First-principles data

Calculations on the fcc Cu Σ9 (114)[1-10] symmetrical tilt grain boundary containing C (interstitial solute, 3.69×10¹⁴ atoms/cm²) with LAK + Landauer transport (remark: the same calculation in r2SCAN missed its lab check on pure metals' clean boundaries; a lower structure may exist; the solute changed the boundary's structure; may not be converged) yield a specific resistance added to the clean boundary's of 0.293 fΩ m², a specific resistance of 0.415 fΩ m², a mean electron reflection probability of 31.9 % and a Landauer conductance per area of 0.7691 ×10¹⁵ S/m². With ωB97M-V/SMD//B3LYP-D4 with no outer waters, we obtain for aqueous [Zn(NH3)3(H2O)3]²⁺ (distorted octahedral, singlet) an intrinsic atomic orbital charge on Zn of 1.54 e, a mean intrinsic atomic orbital charge per ammonia ligand of 0.10 e, a mean intrinsic atomic orbital charge per water ligand of 0.05 e and an intrinsic atomic orbital charge on the most positive H of 0.426 e. Calculations on the reaction Ti(NH)Cl2* → TiNCl2* + H* on N/Ti-terminated TiN(100) with harmonic transition-state theory on optB88-vdW//rev-vdW-DF2 (remark: the same calculation in rev-vdW-DF2 missed its lab check on barriers) yield a log10 of the forward rate constant in s⁻¹ (200 °C) of -0.2, a log10 of the forward rate constant in s⁻¹ (300 °C) of 1.9, a log10 of the forward rate constant in s⁻¹ (400 °C) of 3.5 and a log10 of the backward rate constant in s⁻¹ (300 °C, per site at unit coverages) of 7.1. Calculations on 6.25 cat% Y-doped polar orthorhombic ZrO2 (Pca21) with charge-compensating vacancies on 1.56% of the oxygen sites and dopants sequentially filling neighboring cation layers perpendicular to the c axis (σ = 0, Zr30Y2O63 simulation cell, monodomain, direction 1 = longest axis, direction 3 = +P defined from the fluorite structure) with r²SCAN (remark: not checked against measurements) yield an elastic constant C44 of 73 GPa, an elastic constant C55 of 67 GPa and an elastic constant C66 of 99 GPa. Calculations on (Zn, Ti)-codoped w-AlN with Zn on 8.33% and Ti on 8.33% of cation sites (cell relaxed to zero stress, single Al40Zn4Ti4N48 SQS, lowest-energy polarization inversion path found with no imposed uniformity, 48 f.u.) with HSE06 on r²SCAN+rVV10 geometries yield a calculated band gap (at the transition state) of 2.95 eV. Calculations on decomposition of adsorbed CCHCHC(O)CHC to adsorbed CHCHC and adsorbed CCHCO on the Rh(111) surface with r²SCAN+rVV10//rev-vdW-DF2 (remark: not checked against measurements; the slab's lower magnetic state isn't used) yield a reaction energy (each species adsorbed separately) of 0.06 eV. With r²SCAN, we obtain for a substitutional selenium impurity in Si-I (lowest-energy configuration for each charge state) a transition level above valence band (+1/0) of 0.57 eV, a pressure coefficient of the transition level's height above the valence band (+1/0) of -9 meV/GPa and a pressure coefficient of the transition level's depth below the conduction band (+1/0) of -9 meV/GPa. Measurements on Si (Fd-3m) find a defect level below the conduction band of 306.63 meV (for Se, neutral substitutional donor, ground state 1s(A1), photothermal ionisation spectroscopy). Calculations on a complex of a carbon atom occupying a nitrogen lattice site and a germanium atom occupying a silicon lattice site in beta-N4Si3 (charge state +1, at the N site with 3 Si neighbors at 1.73 Å) with r²SCAN yield a Bader charge of N (one atom 2.9 Å from the defect's centre) of -2.33 e, a Bader charge of N (one atom 3.1 Å from the defect's centre) of -2.33 e, a Bader charge of N (one atom 3.2 Å from the defect's centre) of -2.33 e, a Bader charge of Si (mean over 2 atoms 3.4 Å from the defect's centre) of 3.09 e, a Bader charge of Si (one atom 3.5 Å from the defect's centre) of 3.08 e and a Bader charge of N (one atom 3.5 Å from the defect's centre) of -2.33 e. With LAK on r²SCAN geometries, we obtain for an In atom (with a share of the trapped electrons; neighbours O at 2.08, 2.20, 2.25 and 2.32 Å; nearest metal In at 2.74 Å; 4.47 Å from the defect) at interstitial H (charge -1; as a hydroxyl; nearest metals Zn at 2.5 Å, In at 2.7 Å, In at 2.7 Å, Zn at 3.1 Å and In at 3.3 Å) in amorphous InGaZnO4 of low density (5.24 g/cm³) (remark: such values missed their lab check, which had only other elements; a learned potential made the glass; it may ionize in a larger cell; metals trap two of the electrons, and in HSE06 such forms are almost never as stable as charge +1; includes a lasting rearrangement of the glass) a quadrupole coupling C_Q of ¹¹⁵In of -364 MHz and a field-gradient asymmetry η of 0.61. With DD-r²SCAN, we obtain for an antimony atom occupying a nitrogen lattice site in wurtzite GaN (lowest-energy configuration for each charge state) (remark: not checked against measurements) a relaxation volume (charge +1, Fermi level at the valence band top) of 23.2 Å³, a relaxation volume (charge +1, Fermi level at the conduction band bottom) of 29.3 Å³, a slope of the formation energy with tensile biaxial strain in the (001) plane (charge +1, Fermi level at the valence band top) of -436 meV/%, a slope of the formation energy with tensile strain under uniaxial stress along [100] (charge +1, Fermi level at the valence band top, minimum over orientations) of -189 meV/% and a slope of the formation energy with tensile strain under uniaxial stress along [100] (charge +1, Fermi level at the valence band top, maximum over orientations) of -126 meV/%. Calculations on an O atom (bonded to 3 In and 1 Zn; 3.30 Å from the defect) at an O vacancy (charge 0; the missing O was bonded to 2 In and 2 Zn; nearest metals Zn at 1.6 Å, In at 2.0 Å, Zn at 2.1 Å, In at 2.3 Å and Zn at 3.4 Å) in amorphous In-Zn oxide (In:Zn = 1:1) with r²SCAN (remark: not checked against measurements; a learned potential made the glass; it may ionize in a larger cell; with the core hole its sign may differ) yield an initial-state O 1s binding-energy shift (relative to its element's mean in the defect-free film) of 0.06 eV and an initial-state O 1s binding-energy shift (relative to the same atom without the defect) of -0.07 eV. With scalar-relativistic Hartree-Fock, we obtain for a two-atom system of uncharged P and Sr in free space (zero of energy at infinitely separated atoms, lowest electronic state obtained) (remark: not checked against measurements) an interaction energy (0.5 Å apart) of 1152.8 eV, an interaction energy (0.6 Å apart) of 651.4 eV, an interaction energy (0.7 Å apart) of 402.4 eV, an interaction energy (0.8 Å apart) of 267.1 eV, an interaction energy (0.9 Å apart) of 182.9 eV and an interaction energy (1 Å apart) of 124.5 eV. With r²SCAN+rVV10, we obtain for a C atom (in C8H10ORu; bonded to H, 2 C and Ru; one of 5 alike) of reacted RuCpEt(CO)2 (split into C8H10ORu (on Ru) and CO (on Ru)) on pristine ruthenium (0001) substrate (surface coverage 0.99 nm⁻²) (remark: other products may be lower) a bond length C-H of 1.08 Å, a shortest bond length C-C of 1.42 Å, a longest bond length C-C of 1.43 Å, a bond length C-Ru of 2.25 Å and a height above the adsorbate-free surface's top heavy atom of 4.3 Å. Calculations on one NH3 molecule in amorphous Si28B6P4O75 (BPSG, 3 B : 2 P : 14 Si) (lowest-energy interstitial site of one cell, centre 2.04 Å from the nearest pristine host atom, shortest contact with the host N···B 1.61 Å) with rev-vdW-DF2 on r²SCAN+rVV10 geometries (remark: not checked against measurements; the glass is a bond-switching model) yield a solution energy (from the free gas, negative if bound) of -1.36 eV. Calculations on an extra Cu atom in fluorosilicate glass (SiOF) with 7% F (for q = +2, averaged over cells with only the lowest-energy site of each counted) with r²SCAN (remark: the glass is a bond-switching model) yield a Bader charge of Cu of 1.28 e and a net spin moment of 1 μB. Calculations on an isolated W atom on suspended single-layer h-BN containing a hexavacancy whose 6 edge atoms are each passivated by one H with r²SCAN+rVV10 (remark: this method missed its lab check; the top is a crossing of two electronic states) yield an energy relative to the free atom (at the transition state for passing through) of -0.19 eV, an energy relative to bulk W (at the transition state for passing through) of 8.17 eV and an energy relative to an adatom on the pristine sheet (at the transition state for passing through) of 0.15 eV. Calculations on a Zn atom (bonded to 4 O; 3.80 Å from the defect) at interstitial H (charge -1; as a hydroxyl; nearest metals Ga at 2.4 Å, Zn at 2.5 Å, In at 3.1 Å, Ga at 3.4 Å and Zn at 3.7 Å) in amorphous In-Ga-Zn-O (In:Ga:Zn = 1:3:2) with HSE06 on r²SCAN geometries (remark: such values missed their lab check; a learned potential made the glass; it may ionize in a larger cell; metals trap two of the electrons, and in HSE06 such forms are almost never as stable as charge +1) yield a quadrupole coupling C_Q of ⁶⁷Zn of -28.1 MHz. Calculations on the reaction C5H15N2OSi* + H* → C5H16N2OSi at a full inhibitor layer of tris(dimethylamino)(methyl)silane (bound by SiMe(NMe2)3 + H* → SiC5H15N2* + C2H7N; 1.4 per nm²) on a-SiO2 (4.1 OH/nm²) (1.45 nm² surface unit cell) with r²SCAN+rVV10 (remark: one patch of a glass that a learned potential made; the slab has a lower form) yield a length of the new O-Si bond in the product of 1.70 Å. Calculations on the reaction NH* → H* + N* on Si-terminated TiSi(210) (axes b < c < a) with harmonic transition-state theory on optB88-vdW//rev-vdW-DF2 (remark: the same calculation in rev-vdW-DF2 missed its lab check on barriers) yield a log10 of the forward rate constant in s⁻¹ (200 °C) of -1.6, a log10 of the forward rate constant in s⁻¹ (300 °C) of 1.0, a log10 of the forward rate constant in s⁻¹ (400 °C) of 2.9 and a log10 of the backward rate constant in s⁻¹ (300 °C, per site at unit coverages) of 3.0. With RPBE ΔSCF on r²SCAN+rVV10 geometries, we obtain for a Ti atom (bonded to 4 F, and to Ni of the surface) of intact adsorbed TiF4 on clean NiAl(110) slab (surface coverage 1.08 nm⁻²) (remark: its lab check passed, but had no case like this; its calibration, in a metal, may not carry over; less sure for a transition metal in a compound) a core-level Ti 2p3/2 binding energy (from the Fermi level, calibrated to one measured line) of 455.67 eV. With RPBE on r²SCAN+rVV10 geometries, we obtain for a zero-bias MIM junction of FE Hf0.5Zr0.5O2(001) (Pca2_1) with Mo(110) on both sides (8 cation planes thick, ordered alloy, bcc Mo strained to fit the film, abrupt single-domain model, polarization counted from cubic fluorite, with W in place of all the outermost cations and 1 O added for each outermost cation at its top interface, polarized away from the top interface) (remark: not checked against measurements; the film became distorted at an interface) an out-of-plane electric field in the film (negative if it opposes the polarization) of -3.8 MV/cm. With r²SCAN-D4//ωB97X-D3(BJ), we obtain for the formation of the N⁺/NO⁻ ion pair in electron collisions with free N2O molecules (parent molecule: nitrous oxide) (remark: not checked against measurements) a thermochemical threshold energy at 0 K of 19.63 eV. Calculations on the transition state of the gas-phase reaction MoO2Br2 + Si(CH3)(OSiH3)3 → MoO(OSi(OSiH3)3)(CH3)Br2 (singlet path; second reactant: a molecular model of a methyl; surface modeled: a low-k organosilicate) with ωB97X-V (remark: another of the model's groups binds in the highest saddle, which may lie too low) yield a magnitude of the imaginary frequency of 247 cm-1, a Mo-Si distance (additional bond between the two reactants) of 2.74 Å, a Mo-Si Mayer bond order (additional bond between the two reactants) of 0.18, a Mo-O distance (additional bond between the two reactants) of 2.52 Å, a Mo-O Mayer bond order (additional bond between the two reactants) of 0.15 and a total Hirshfeld charge on the first reactant's atoms of -0.01 e. With r²SCAN, we obtain for the (110) surface of MoSi2 in I4/mmm (C11b structure, 15.8 Å slab, relaxed in the 1×1 cell, cut between atomic planes 2.26 Å apart, with Mo and Si outermost on both sides, for the outermost Si atom) an outward displacement from the bulk site of -0.02 Å, a lateral displacement from the bulk site of 0.02 Å, a Bader charge of -0.09 e and a shortest Si-Si distance of 2.544 Å. With LDA, we obtain for orthorhombic NaO3Ta in Pnma, no. 62 (remark: this method missed its lab check) a calculated band gap of 2.80 eV. In experiments on NaO3Ta (Pnma), the band gap is 4.0 eV (perovskite, approximate). Calculations on the first transition state (TS1) in the aqueous reaction of H2O with SiF3-OSiH3 (SiO2 model cluster, Si-O bond cleavage) (3 further explicit waters, in pure water, associative path; at this point: Si-O forms) with B3LYP-D4/C-PCM yield a Si-O distance (bond to the leaving group) of 1.594 Å, a magnitude of the imaginary frequency of 94 cm-1, a Si-O distance (forming bond) of 2.299 Å and an angle between the forming bond and the bond to the leaving group of 84 degrees. Calculations on a freestanding 1.1-nm-thick (100)-oriented thin film of CoSi in P2_13, no. 198 (20 layers of atoms, each face ending in cobalt and silicon, cut 0.87 Å above the Co/Si layer beneath) with PBEsol on rescaled r²SCAN geometries (remark: not checked against measurements) yield an excess energy over the bulk crystal (0 K) of 0.275 eV/atom and an excess energy per nominal surface area (0 K) of 2.29 J/m². With HISS, we obtain for B on Hf's site in monoclinic HfO2 in P21/c (net spin 1 μB at charge 0 and 0 μB at charge -1) (remark: it has rearranged away from the named sites) a mass-weighted displacement ΔQ between the charge states (0/-1) of 3.25 amu^½ Å and a largest displacement of an atom between the charge states (0/-1) of 0.21 Å. With LAK ΔSCF on r²SCAN geometries, we obtain for a Ga atom (neighbours O at 1.84, 1.84 and 1.86 Å; H at 1.66 Å; nearest metal In at 3.01 Å; 1.66 Å from the defect) at an O vacancy holding one H (charge +1; as H on metal; the missing O was bonded to 1 In, 1 Ga and 1 Zn; nearest metals Ga at 1.8 Å, In at 2.1 Å, Zn at 2.5 Å, Ga at 2.8 Å and Zn at 3.4 Å) in amorphous In-Ga-Zn-O (In:Ga:Zn = 1:2:1) (remark: not checked against measurements; a learned potential made the glass; without the cell's charged background, about 0.2 eV higher per unit of positive charge) a core-level Ga 2p binding-energy shift (relative to its element's mean in the defect-free film) of 0.04 eV. With ωB97M-V//ωB97X-D3(BJ), we obtain for the gas-phase dissociation Si(nPr)Cl2⁻ → SiCl2⁻ + nPr (remark: not checked against measurements) a dissociation energy at 0 K of 3.01 eV. Calculations on a C atom (bonded to H, 2 C and Ru, and to Mo of the surface; one of 2 alike) of intact adsorbed RuCp2 on pristine molybdenum (110) substrate (surface coverage 0.89 nm⁻²) with RPBE ΔSCF on r²SCAN+rVV10 geometries (remark: not checked against measurements; partly dissociated, with a bond stretched by over 18%) yield a core-level C 1s binding-energy shift (relative to C bonded to H, 2 C and Ru in gaseous RuCp2, after adding the adsorbate-free surface's work function) of -1.23 eV. Calculations on the gas-phase dissociative electron attachment e⁻ + BMe2Et → BMeEt + CH3⁻ with CCSD(T)//ωB97X-D3(BJ) (remark: not checked against measurements) yield a thermochemical threshold energy at 0 K of 4.34 eV.